DFT results

Q: What does r2SCAN meta-GGA give for Au_{Ag} in Ag₂Ba₃Mg (P4/mmm) (1 in 8)?
A: The lattice constant a is 4.107 Å, the lattice constant c is 12.88 Å, the mean distance from the doped site to its 8 nearest neighbours is 3.489 Å and the change in volume per atom is -0.695 %.

Task: estimate the SCAN+rVV10 result for neutral Hᵢ in Pb₃Se₄Sn (I4/mmm) (32-atom cell, from the pure elements) (remark: doubtful: it includes the strain energy of another functional's geometry).
Answer: formation energy 0.98 eV

Task: estimate the DFT-LDA result for Ag₄Sr (I4/mmm) (remark: doubtful: it includes the strain energy of another functional's geometry).
Answer: formation energy -0.08 eV per atom

Task: estimate the rVV10 result for OSSe₆Si₄ (Cm).
Answer: hole mass (harmonic mean over directions) 2.279 m_e

Q: What does WC give for a thin (010)-oriented layer of CuTeY₂ (about 11 Å thick (on the ordered crystal's own axes), with Se for the outermost Te)?
A: The density of states within about 0.2 eV of the Fermi level is 0.727 states/eV per atom.

Task: estimate the DD-RSH-CAM+SOC result for Mo₃S₃SeTe₂ (Cm).
Answer: theoretical widest gap near the Fermi level 1.108 eV and theoretical gap between filled and empty levels 1.108 eV

Task: estimate the HSE06 hybrid DFT result for the (110) face of MoTa₃ (Fm3̄m) (6.9 Å film).
Answer: density of states within about 0.2 eV of the Fermi level 0.811 states/eV per atom

Task: estimate the r2SCAN meta-GGA result for neutral V_{Hg} (next to 1 S and 3 Se) in Hg₂S₄Se₃Zn₅ (Cm) (42-atom cell).
Answer: mean outward shift of the defect site's first shell of neighbours -0.352 Å and largest shift of a host atom 0.387 Å

Task: estimate the r2SCAN meta-GGA result for a neutral Li vacancy in Rb2LiLuCl6 (Fm-3m) (40-atom cell) (remark: doubtful).
Answer: net spin moment of the cell 0.985 μB

Task: estimate the r2SCAN+SOC result for Rb substituting for Ba in BaSr3Pd (Pm-3m) (1 in 8).
Answer: density of states within about 0.4 eV of the Fermi level 0.832 states/eV per atom

Q: What does HSE06 hybrid DFT give for Se_{Te} (next to 1 Ag and 2 In) in AgIn₅Te₈ (P4̄2m) (1 in 16)?
A: The substitution energy is -0.23 eV.

Q: What does HSE06+D3(BJ) give for S₄Se₄Sn₃Ti (Pm)?
A: The theoretical widest gap near the Fermi level is 0.271 eV and the theoretical gap between filled and empty levels is 0.271 eV.